Computed values

crystal & space group & system & functional & result \\
\hline
RbBaMnO4 & Pnma & (101) surface, ending in 2 O over Rb & r2SCAN+U & filled surface states above valence top 0.60 eV; empty surface states below conduction bottom 0.29 eV; tensile surface stress averaged over directions 0.4 N/m \\
larnite (calcium orthosilicate) & - & (010) surface plane, half a layer of Ca$_2$O$_2$ termination above CaO$_2$, Si, 2 O, Si, CaO$_2$ and Ca$_2$O$_2$ & r2SCAN & surface energy 1.01 J/m² \\
BaGd$_2$CoO$_5$ (barium gadolinium cobalt oxide) & #71 & - & r2SCAN+U & magnetic moment 0.00 μB per atom \\
wurtzite aluminium nitride & #186 & gallium substitutional on aluminum paired with a gallium substitutional on aluminum & HSE06 & binding energy (positive if they attract) (Ga_Al(0) + Ga_Al(0) → Ga_Al–Ga_Al(0)) -0.01 eV \\